polar orthorhombic zirconium oxide, silicon-for-zirconium substitution by DD-RSH-CAM (remark: this charge state isn't settled) → shortest Si–O separation, defect charge -2 1.73 Å, off-center displacement of Si (charge state -2) 0.56 Å
a-In–Ga–Zn–O with cation ratio In:Ga:Zn = 2:1:2, O atom (neighbours In at 2.02 Å (which has 4 O), In at 2.08 Å (6 O), Zn at 2.14 Å (5 O)), defect-free, quenched sample 2, 1 eV broadening, energy scale calibrated to ZnO's measured peak by LAK with a full core hole on r²SCAN geometries (remark: not checked against measurements; a learned potential made the glass) → peak absorption cross section at the oxygen K edge (1st peak out of 3) 0.76 Mb, O K-edge absorption cross section at the 2nd of 3 peaks 0.66 Mb, peak absorption cross section σ$_{peak}$ at the oxygen K edge (3rd peak out of 3) 0.68 Mb